When Hf<sub>18</sub>Si<sub>19</sub> (P-4m2) is calculated with r2SCAN meta-GGA, the net magnetic moment μ is 0.00 μB per atom.

When CsZr<sub>9</sub>O<sub>6</sub>N<sub>6</sub> (P-62m) is calculated with r2SCAN meta-GGA, the net magnetic moment μ is 0.00 μB per atom.

When ScRh<sub>3</sub>Ge<sub>2</sub> (Imma) is calculated with r2SCAN meta-GGA, the net magnetic moment μ is 0.00 μB per atom.

When LaMn3Ti4O12 (Im-3) is calculated with r2SCAN+U (remark: the magnetic order is undecided), the net magnetic moment μ is 0.80 μB per atom.

When Li<sub>8</sub>Zn<sub>4</sub>GaGe<sub>2</sub>VS<sub>16</sub> (I-4) is calculated with r2SCAN+rVV10, the net magnetic moment μ is 0.00 μB per atom.

When Hf<sub>3</sub>Zn<sub>2</sub>N (Fd-3m) is calculated with r2SCAN meta-GGA (remark: the magnetic order is undecided), the net magnetic moment μ is 0.12 μB per atom.

We ran HSEsol on BaMg<sub>16</sub>Zn<sub>15</sub>Te<sub>32</sub> (C2) and found that its net magnetic moment μ is 0.00 μB per atom.

We ran HSE06 hybrid DFT on BaAlGeN<sub>3</sub> (Pmc2<sub>1</sub>) and found that its net magnetic moment μ is 0.00 μB per atom.

We ran r2SCAN meta-GGA on Ag3AuRu2(SO4)6 (P-1) (remark: the magnetic order is undecided) and found that its net magnetic moment μ is 0.06 μB per atom.

We ran r2SCAN meta-GGA on Pd<sub>3</sub>B (R-3c) and found that its net magnetic moment μ is 0.00 μB per atom.

When Nb<sub>3</sub>V<sub>5</sub>O<sub>20</sub> (P4) is calculated with r2SCAN meta-GGA, the net magnetic moment μ is 0.00 μB per atom.

We ran r2SCAN meta-GGA on OsAsP (Pmn2<sub>1</sub>) and found that its net magnetic moment μ is 0.00 μB per atom.

When Ca<sub>2</sub>CoNi<sub>3</sub>Si<sub>4</sub> (P-4m2) is calculated with r2SCAN meta-GGA (remark: the magnetic order is undecided), the net magnetic moment μ is 0.10 μB per atom.

We ran HSE06 hybrid DFT on CaLa<sub>5</sub>Si<sub>12</sub>ON<sub>21</sub> (P1) and found that its net magnetic moment μ is 0.00 μB per atom.

When LiZr<sub>2</sub>Bi<sub>3</sub> (P-4m2) is calculated with r2SCAN+rVV10 (remark: the magnetic order is undecided), the net magnetic moment μ is 0.07 μB per atom.

When Ca<sub>10</sub>NiCr<sub>9</sub>O<sub>38</sub>(O<sub>2</sub>) (C2) is calculated with r2SCAN+U (remark: the magnetic order is undecided), the net magnetic moment μ is 0.07 μB per atom.

We ran r2SCAN meta-GGA on Li<sub>4</sub>Sr<sub>4</sub>Sb<sub>3</sub>As (Pmc2<sub>1</sub>) and found that its net magnetic moment μ is 0.00 μB per atom.

When Mg<sub>2</sub>Ga<sub>2</sub>Te<sub>2</sub>S<sub>3</sub> (P-3m1) is calculated with r2SCAN+rVV10, the net magnetic moment μ is 0.00 μB per atom.

We ran r2SCAN meta-GGA on K<sub>11</sub>La<sub>9</sub>H<sub>2</sub>O<sub>18</sub> (C2/m) and found that its net magnetic moment μ is 0.00 μB per atom.

When Ba<sub>2</sub>SrWO<sub>6</sub> (C2/m) is calculated with r2SCAN meta-GGA, the net magnetic moment μ is 0.00 μB per atom.

We ran r2SCAN meta-GGA on Lu<sub>15</sub>BiO<sub>24</sub> (R-3) and found that its net magnetic moment μ is 0.00 μB per atom.

When ScZr2Al (I4/mmm) is calculated with r2SCAN meta-GGA, the net magnetic moment μ is 0.00 μB per atom.

We ran r2SCANh on caesium chromate (Cs<sub>2</sub>CrO<sub>4</sub>) (Pnma) and found that its net magnetic moment μ is 0.00 μB per atom.

When Ru<sub>8</sub>PdPt (R3m) is calculated with HSE06+D3, the net magnetic moment μ is 0.00 μB per atom.

We ran r2SCAN meta-GGA on Zr<sub>3</sub>Ir<sub>3</sub>SiP<sub>2</sub> (Pnma) and found that its net magnetic moment μ is 0.00 μB per atom.

We ran r2SCAN+rVV10 on KPdTe (P4/nmm) and found that its net magnetic moment μ is 0.00 μB per atom.

We ran r2SCAN+rVV10 on CsRbCd<sub>2</sub>BrCl<sub>5</sub> (Pmc2<sub>1</sub>) and found that its net magnetic moment μ is 0.00 μB per atom.

When Sr<sub>2</sub>Ni<sub>2</sub>ScO<sub>4</sub>Cl<sub>2</sub>F (Cmcm) is calculated with r2SCAN+rVV10, the net magnetic moment μ is 0.00 μB per atom.

We ran r2SCAN meta-GGA on Cu<sub>3</sub>OCl<sub>2</sub> (Imm2) and found that its net magnetic moment μ is 0.17 μB per atom.

We ran r2SCAN meta-GGA on CaCu<sub>2</sub> (Imma) and found that its net magnetic moment μ is 0.00 μB per atom.

When CsRbSn2I5Br (Pmc21) is calculated with r2SCAN+rVV10, the net magnetic moment μ is 0.00 μB per atom.

When Zr<sub>11</sub>Rh<sub>4</sub>B<sub>25</sub> (P-3m1) is calculated with r2SCAN meta-GGA, the net magnetic moment μ is 0.00 μB per atom.